* α-cristobalite SiO2(101) with 4.9 NH2 per nm², HfCl4 adsorbed, 1.63 nm² cell: transition-state theory on rev-vdW-DF2//r²SCAN+rVV10 (remark: not checked against measurements; the slab has a lower form; the surface is metastable, as it has a lower form) Arrhenius activation energy of molecular desorption (250 °C) 1.31 eV, log10 of the rate constant of molecular desorption in s⁻¹ (150 °C) 1.9, log10 of the rate constant of molecular desorption in s⁻¹ (250 °C) 5.0, log10 of the rate constant of molecular desorption in s⁻¹ (350 °C) 7.0, log10 of the rate constant of molecular desorption in s⁻¹ (450 °C) 8.4
* NH2/NH-terminated amorphous Si3N4 (4.3 NH2/nm², 4.3 NH/nm²), MoO2Cl2 adsorbed on a full inhibitor layer of acetic acid (bound by AcOH + NH2* → C2H3O2* + NH3; 4.3 per nm²), less one molecule per cell,, 1.16 nm² cell: transition-state theory on ωB97M-V//r²SCAN+rVV10 (remark: not checked against measurements; one patch of a glass that a learned potential made; the slab has a lower form; with estimated vibrations) Arrhenius activation energy of molecular desorption (400 °C) 1.37 eV, log10 of the rate constant of molecular desorption in s⁻¹ (250 °C) 4.4, log10 of the rate constant of molecular desorption in s⁻¹ (400 °C) 7.4, log10 of the rate constant of molecular desorption in s⁻¹ (550 °C) 9.2